DFT results

surface reaction CH2CHCCH2O* + O* ⟶ CHCHCCH2O* + OH* on the Ru(10-15) slab | optB88-vdW//rev-vdW-DF2 (remark: not checked against measurements) | energy change of the surface reaction, each species adsorbed on its own 0.03 eV